DFT results

Na3BrI2 (space group P4/mmm); LDA; hole effective mass mh* harmonically averaged over directions: 0.666 m₀
ZnO (space group No. 136), biaxial ε∥ = +1%, (001) plane; r²SCAN; hole effective mass mh* harmonically averaged over directions: 0.533 m₀; ΔE vs. the undeformed cell: 1.050 meV/atom; mean in-plane stress (negative in compression): 1.387 GPa [measured: unstrained ZnO (P63mc): hole mass 0.59 m_e (overall value)]
Ca₂PbF₆ (space group No. 164); PBE; hole effective mass mh* harmonically averaged over directions: 4.862 m₀
Bi₃SbTe₆, isolated sheet; PBE+D3(BJ); hole effective mass mh* harmonically averaged over directions: 0.534 m₀
ordered Hg₀.₅Zn₀.₅S (space group No. 156); r²SCAN; hole effective mass mh* harmonically averaged over directions: 0.243 m₀
SiO₂ (space group No. 9); PBE (remark: doubtful); hole effective mass mh* harmonically averaged over directions: 2.507 m₀
ScGaAlN₃ (space group No. 156); PBE; hole effective mass mh* harmonically averaged over directions: 0.677 m₀
ordered WS₀.₇₅Se₁.₂₅ (space group No. 156), biaxial ε∥ = +1%, (0001) plane; GFN1-xTB (tight binding); hole effective mass mh* harmonically averaged over directions: 0.719 m₀; ΔE vs. the undeformed cell: 2.388 meV/atom; mean in-plane stress (negative in compression): 2.083 GPa